a free-standing (001) film of 6 cation layers cut from tetragonal (P42/nmc) Hf0.5Zr0.5O2, indexed on a 3.6 × 3.6 × 5.2 Å cell, Hf and Zr in alternate planes, with 1 × (O replaced by 2 Cl) on each face per 26 Å² cell | r2SCAN+rVV10 (remark: not checked against measurements; it may have no barrier to the lower form; only metastable) | relative change in interlayer spacing from the bulk value for cation layers 1 and 2 (layer 1 at the surface, mean of the two faces) -3.6 % | relative change in interlayer spacing from the bulk value for cation layers 2 and 3 (layer 1 at the surface, mean of the two faces) 0.6 % | relative change in interlayer spacing from the bulk value for cation layers 3 and 4 (layer 1 at the surface, mean of the two faces) -0.8 %
free-standing (11-20) film of 8 cation layers cut from hexagonal (P-3m1) La₂O₃, indexed on a 3.9 × 3.9 × 6.1 Å cell, with 2 HF taken up on each face per 41 Å² cell | r2SCAN+rVV10 (remark: not checked against measurements) | relative change in interlayer spacing from the bulk value for cation layers 1 and 2 (layer 1 at the surface, mean of the two faces) 1.6 % | relative change in interlayer spacing from the bulk value for cation layers 2 and 3 (layer 1 at the surface, mean of the two faces) 0.2 % | relative change in interlayer spacing from the bulk value for cation layers 3 and 4 (layer 1 at the surface, mean of the two faces) 0.5 % | relative change in interlayer spacing from the bulk value for cation layers 4 and 5 (layer 1 at the surface, mean of the two faces) -0.6 %